InIrO4 [P21/c] by DFT (r2SCAN) → mean Bader basin volume (In) 11.8 Å³, mean Bader basin volume (Ir) 11.5 Å³, mean Bader basin volume (O) 11.8 Å³
La4Pd3Bi8 [P-4m2] by r2SCAN+rVV10 → mean Bader basin volume (La) 23.4 Å³, mean Bader basin volume (Pd) 20.9 Å³, mean Bader basin volume (Bi) 33.9 Å³
LaHfPt2Al [I-4m2] by DFT (r2SCAN) → mean Bader basin volume (La) 21.8 Å³, mean Bader basin volume (Hf) 14.8 Å³, mean Bader basin volume (Pt) 30.3 Å³, mean Bader basin volume (Al) 9.2 Å³
Sc3Zr2NbN6 [C2/m] by DFT (r2SCAN) → mean Bader basin volume (Sc) 8.7 Å³, mean Bader basin volume (Zr) 10.9 Å³, mean Bader basin volume (Nb) 11.9 Å³, mean Bader basin volume (N) 12.9 Å³